Computed values

Calculations on Pt2MgGa in P4/mmm with PBEsol (remark: without LO-TO splitting) yield a highest-frequency Γ mode without LO–TO splitting of 287 cm-1.